{"compound": "α-cristobalite SiO2(101) with 4.9 single silanols per nm²", "system": "etch step (*O)2(*S)SiF + H2O(g) → (*O)2SiF(OH) + *SH (H2O breaking the Si-S back bond; S in place of one of the site's O neighbours), 1.63 nm² cell", "method": "HSE06-D3(BJ)//r²SCAN+rVV10 with a CCSD(T) cluster correction", "remark": "r2SCAN+rVV10 missed its lab check on barriers", "intrinsic activation barrier (referenced to the adsorbed reactants) [eV]": 1.92, "ETS (relative to separated reactants) [eV]": 1.34, "reverse barrier height [eV]": 0.99}